Computed values

monoclinic Pd8TeSe [C2] was studied in DFT-r2SCAN, where its average nearest-neighbor distance around Te (CN = 12) equals 2.848 Å and its average nearest-neighbor distance around Se (CN = 12) equals 2.869 Å.